First-principles data

| Compound | Theory | Remark | Result |
|---|---|---|---|
| monoclinic La2Si2O7(001)/trigonal CaZn2P2(0001) interface | r2SCAN+rVV10 | - | ideal work of separation 0.794 J/m2; minimum atom–atom distance between film and substrate 1.98 Å; interface dipole Δ -1.08 eV |
| Immm V3B4(001) on F-43m GaAs(110) | r2SCAN+rVV10 with HSE06 band edges | this method failed a lab check: a barrier's change between two metals on one substrate | electron barrier height 0.671 eV; hole barrier height 0.635 eV |